crystal; space group; system; theory; remark; result
bare Mo(110); -; "surface Mo atom (bonded to 10 Mo, and to 2 C of the adsorbate; 0.1 Å above the adsorbate-free surface's top heavy atom; one of 2 alike) beside intact adsorbed SiPh(OMe)3, coverage 0.65 per nm²"; r2SCAN on r2SCAN+rVV10 geometries; -; "ground-state Bader charge of Mo 0.29 e; final-state partial charge on Mo from Bader analysis, including the charge of the core hole -0.17 e"
sapphire (alumina); -; complex formed by Zr on the Al site and Ga on the Al site, charge 0, spin 1/2, about C1 symmetry, nucleus: O with 3 Al at 1.80 to 1.96 Å and 1 Zr at 2.07 Å, 2.07 Å from the atom with the most spin; HSE06; this charge is never the stable one; "isotropic hyperfine interaction with the oxygen-17 nucleus -0.53 MHz; ¹⁷O dipolar hyperfine coupling T (A∥ = a_iso + 2T) -6.20 MHz; ¹⁷O nuclear quadrupole coupling e²Qq/h 2.31 MHz; electric field gradient asymmetry parameter 0.37; Voronoi atomic spin population ρ 0.066 electrons; p-orbital spin population in the atom's PAW sphere 0.016 electrons"
water attack facilitated by H₃PO₄(aq) on the SiN_x model cluster SiF₃-NHSi(OH)₃ with rupture of the Si–N bond; -; 3 added explicit waters, c(etchant) = 1 mol/L, along the associative path; LC-ωPBE-D3(BJ)/SMD//B3LYP-D4; "this method missed its lab check; ωB97M-V's Si-N barriers are far below those from measured etch rates"; "activation free energy at 25 °C (largest rise from the reactants or any earlier minimum) 66.7 kJ/mol; log10 of the per-bond transition state theory rate in s⁻¹ at 25 °C in 1 M etchant 1.1"
amorphous In-Ga-Zn oxide (In:Ga:Zn = 3:1:1); -; "O atom (bonded to 3 In and 1 Ga; 3.02 Å from the defect) at interstitial H (charge -1; as a hydroxyl; nearest metals Ga at 2.5 Å, In at 2.6 Å, In at 2.6 Å, Ga at 2.6 Å and In at 3.1 Å)"; r2SCAN; "not checked against measurements; a learned potential made the glass; metals trap two of the electrons, and in HSE06 such forms are almost never as stable as charge +1; without the cell's charged background, about 0.2 eV higher per unit of positive charge; with the core hole its sign may differ"; "initial-state O 1s binding energy relative to the average for oxygen in the defect-free film 0.57 eV; initial-state contribution to the O 1s binding energy shift, referenced to the same atom with no defect present -0.06 eV"
MFM capacitor at V = 0 (film: Pca21 Hf₀.₅Zr₀.₅O₂ (111), both electrodes: Ru (0001)); -; 6 cation planes thick, ordered alloy, hcp Ru strained to fit the film, abrupt single-domain model, polarization counted from cubic fluorite, with Nb in place of the metal of the electrode's first plane at its top interface, polarized toward the top interface, at the interface that the polarization points away from; r2SCAN+rVV10; "not checked against measurements; the film became distorted at an interface"; "number of contacts per unit area between film Hf and electrode Ru atoms 15.5 per nm²; minimum d(Hf–Ru) across the interface (film Hf, electrode Ru) 2.99 angstrom; interatomic distance averaged over Hf(film)···Ru(electrode) contacts 3.41 angstrom"
bare wz-ZnO(10-10); -; "band of the Zn-O stretch of O bonded to Hf and three Zn (mixed with the motion of the slab's own bonds; one mode per cell) at the reacting site after the step HfCl4 → HfCl3* + Cl*, supercell cross-section 1.3 nm²"; rev-vdW-DF2; "not checked against measurements; the product may have lower forms; less sure, as it couples to atoms that were held"; IR intensity per cell from the dynamic dipole normal to the surface 0.1 km/mol
Si on Hf's site near the interface of Hf0.5Zr0.5O2/SiO2 on Si(001); -; 0.8 Å into the amorphous SiO2 from interface 2, the first interface of SiO2 with Hf0.5Zr0.5O2, at a site bonded to 5 O; r2SCAN; "one site in one model; includes a wider rearrangement of the stack; not converged with the cell's size; the same calculation in HSE06 missed its lab check"; effective Hubbard correlation energy U of the defect at charge -1 -1.34 eV
OH adsorbed on the clean Ag(111) surface; -; non-dissociative adsorption, θ = 0.87 nm⁻²; r2SCAN+rVV10; this method missed its lab check; binding energy to the surface (negative if bound) -2.70 eV
P-substituted GaSb (F-43m, 3.12% P occupancy on the Sb site, 5.5×10²⁰ cm⁻³); -; without spin-orbit coupling, r2SCAN+rVV10 cell size and shape kept as before doping, periodically spaced neutral dopants; TASK on r2SCAN geometries; not checked against measurements; "shift with doping of the lowest-lying state of the split conduction band minimum (CBM) -0.142 eV; spectral weight of the lowest level of the split conduction band edge 78 %; change in energy on doping of the second-lowest level arising from the conduction band edge splitting 0.175 eV; spectral weight carried by the second-lowest level arising from the conduction-band-edge splitting 20 %"
the reaction CH3OH* → CH3O* + H* on Ru(10-15) precovered with 8.9 O per nm²; -; 1.35 nm² cell; rev-vdW-DF2; "this method missed its lab check on clean surfaces' barriers; the layer rearranges into a higher form than its reference, and a lower one may exist; the search may have missed a lower arrangement of the layer"; "ETS − EIS, with the adsorbed reactant as initial state 1.40 eV; Ea of the reverse step, with the products adsorbed apart as the reference 1.09 eV; ETS(covered) − ETS(clean), both relative to the gas phase 0.91 eV"
OH/H-terminated Si₀.₅Ge₀.₅(100) (OH on Si and H on Ge of each dimer, alternating sides along the row); -; "C atom (in C5H2F6O2; bonded to O and 2 C) of reacted hexafluoroacetylacetone (enol) (inserted into a surface Ge-Si bond), surface coverage 0.82 nm⁻²"; PBEsol ΔSCF on r2SCAN+rVV10 geometries; "not checked against measurements; one random arrangement of the alloy; other products may be lower; less sure, as electrons probably drifted into a level that the hole pulls down"; C 1s BE shift from the C site in an isolated Hhfac molecule coordinated to O and 2 C (adjacent non-hydrogen atoms at 1.31, 1.36 and 1.52 Å) -3.23 eV
cubic nickel monoaluminide; Pm-3m; defect pair of chlorine and off-center oxygen, each replacing one nickel atom,, CsCl structure, 108-atom host supercell; PBEsol on rescaled r2SCAN geometries; "not checked against measurements; may include binding to the vacancy beside O; the two sharing one site, which wasn't tried, may be lower; the interaction reaches far, so further shells and periodic images may matter; only an order of magnitude, with no vibrational entropy"; "common logarithm of the equilibrium pair formation constant at 100 °C (pairs over the product of unbound solutes, each normalised per host atom, at infinite dilution) 7.5; common logarithm of the equilibrium pair formation constant at 400 °C (pairs over the product of unbound solutes, each normalised per host atom, at infinite dilution) 4.6"
gaseous AlH2(NEtMe2); -; name: (ethyldimethylamine)dihydridoaluminium; G0W0@ωB97X-D3(BJ)//ωB97X-D3(BJ); not checked against measurements; "vertical ionization energy from occupied level 1 (counted from the HOMO, degenerate levels as one) 6.3 eV; vertical ionization energy from occupied level 2 (counted from the HOMO, degenerate levels as one) 9.8 eV; vertical ionization energy from occupied level 3 (counted from the HOMO, degenerate levels as one) 10.1 eV; vertical ionization energy from occupied level 4 (counted from the HOMO, degenerate levels as one) 10.8 eV; vertical ionization energy from occupied level 5 (counted from the HOMO, degenerate levels as one) 10.9 eV; vertical ionization energy from occupied level 6 (counted from the HOMO, degenerate levels as one) 12.7 eV"
trigonal yttrium oxyfluoride; -; P on the Y site; r2SCAN; -; Bader charge on P for defect charge state q = -2 0.88 e
amorphous gallium zinc oxide with an atomic Ga:Zn ratio of 2:1; -; "O atom (bonded to 3 Ga; 2.77 Å from the defect) at an O vacancy holding one H (charge +1; as H on metal; the missing O was bonded to 2 Ga and 1 Zn; nearest metals Ga at 1.6 Å, Zn at 2.4 Å, Ga at 2.4 Å, Ga at 3.1 Å and Ga at 3.1 Å)"; LAK on r2SCAN geometries; "such values missed their lab check; a learned potential made the glass"; ¹⁷O quadrupole coupling constant (C_Q) 5.63 MHz
platinum on the silicon site near the interface of HfO₂/SiO₂ on Si₀.₇₅Ge₀.₂₅(001) strained to silicon; -; 3.1 Å deep in Si₀.₇₅Ge₀.₂₅, from interface 1 at its top (001) face bordering SiO₂; HISS; "one site in one model; shallow levels aren't counted"; "thermodynamically stable charge state for EF at the Si₀.₇₅Ge₀.₂₅ valence band maximum 0.00 e; q (EF at Si₀.₇₅Ge₀.₂₅ CBM) -1 e"